When Cl on O's site in amorphous In-Ga-Zn oxide (In:Ga:Zn = 1:1:4) (Fermi level at the conduction band minimum, against ½Cl2 and ½O2) is calculated with HSE06 (relaxed in HSE06) (remark: a learned potential made the glass; not checked against measurements), the formation energy standard deviation among defect sites, charge +1 is 0.67 eV.